Simulation summary

amorphous HfO2 on amorphous Al2O3, O vacancy with added H (charge +3; 1.2 Å into the amorphous HfO2 from the interface; nearest its centre are H at 0.0 Å, O at 1.0 Å and O at 1.8 Å) in a stack by PBEsol on HSE06 geometries (remark: atoms' shifts narrowly missed their lab check; one small model of the interface; includes a wider rearrangement of the stack; atoms move off their sites; the passivant doesn't stay bonded at the defect) → defect-induced O 1s XPS binding energy shift in the initial-state approximation for the one atom of the higher-valued of 2 types located 3.5 Å from the center of the defect 0.61 eV, mean defect-induced chemical shift of the oxygen 1s binding energy (initial state, 2 atoms, lower-valued of 2 environments at 3.6 Å from the defect centre) 0.27 eV, defect-induced O 1s XPS binding energy shift in the initial-state approximation for the one atom of the higher-valued of 2 types located 3.6 Å from the center of the defect 0.44 eV
nitrided SiO2/4H-SiC(11-20), interstitial H (charge +1; 0.1 Å into the amorphous SiO2 from the interface; nearest its centre are H at 0.0 Å, N at 1.0 Å and Si at 2.3 Å) in a stack by PBEsol on HSE06 geometries (remark: atoms' shifts narrowly missed their lab check; one small model of the interface) → defect-induced initial-state O 1s binding-energy shift for one atom 2.9 Å from the defect center (lower-valued of 2 site types at that distance) 0.49 eV, defect-induced O 1s XPS binding energy shift in the initial-state approximation for the one atom of the higher-valued of 2 types located 2.9 Å from the center of the defect 0.68 eV, initial-state contribution to the defect-induced Si 2p binding-energy shift of an atom 3.0 Å from the defect's center 0.58 eV, initial-state contribution to the defect-induced O 1s binding-energy shift of an atom 3.0 Å from the defect's center 0.47 eV, initial-state contribution to the defect-induced Si 2p binding-energy shift of an atom 3.2 Å from the defect's center 0.54 eV, initial-state contribution to the defect-induced N 1s binding-energy shift of an atom 3.2 Å from the defect's center 0.58 eV
HfO2/SiO2 bilayer on (110) silicon, O vacancy (charge +2; 2.9 Å into the amorphous HfO2 from the SiO2/HfO2 interface nearest the channel's upper face; nearest its centre are O at 0.2 Å, Hf at 2.2 Å and Hf at 2.2 Å) in a stack by PBEsol on HSE06 geometries (remark: atoms' shifts narrowly missed their lab check; one small model of the interface; atoms move off their sites; the defect has rebonded away from its first site) → defect-induced O 1s XPS binding energy shift in the initial-state approximation for the one atom of the higher-valued of 2 types located 2.6 Å from the center of the defect 0.33 eV, initial-state contribution to the defect-induced O 1s binding-energy shift of an atom 2.7 Å from the defect's center 0.19 eV, defect-induced O 1s XPS binding energy shift in the initial-state approximation for an atom located 2.8 Å from the center of the defect, ranked 3rd of the 3 types there in descending order of value 0.31 eV, initial-state contribution to the defect-induced O 1s binding-energy shift ΔEB of an individual atom 2.8 Å from the defect center (algebraically 2nd highest of 3 distinct shifts at that distance) 0.54 eV, initial-state contribution to the defect-induced O 1s binding-energy shift ΔEB of an individual atom 2.8 Å from the defect center (algebraically largest of 3 distinct shifts at that distance) 1.00 eV, initial-state contribution to the defect-induced O 1s binding-energy shift of an atom 3.1 Å from the defect's center 0.42 eV
non-crystalline HfO2 layer over a non-crystalline InGaZnO4 underlayer, interstitial H (charge +1; 1.0 Å into the amorphous InGaZnO4 from the interface; nearest its centre are H at 0.0 Å, O at 1.0 Å and O at 2.0 Å) in a stack by PBEsol on HSE06 geometries (remark: atoms' shifts narrowly missed their lab check; one small model of the interface) → defect-induced initial-state O 1s binding-energy shift for one atom 3.6 Å from the defect center (lower-valued of 2 site types at that distance) 0.16 eV, defect-induced O 1s XPS binding energy shift in the initial-state approximation for the one atom of the higher-valued of 2 types located 3.6 Å from the center of the defect 0.41 eV, initial-state contribution to the defect-induced O 1s binding-energy shift of an atom 3.8 Å from the defect's center 0.15 eV